DFT results

Compound, Space group, System, Theory, Mean density of states in a window of roughly ±0.2 eV centred on E_F [states/eV per atom], Fermi-surface average of v_F [10⁵ m/s]
beta-MoB, "Cmcm, No. 63", "(100) biaxial strain, ε = -0.5%", TASK, 0.406, 6.235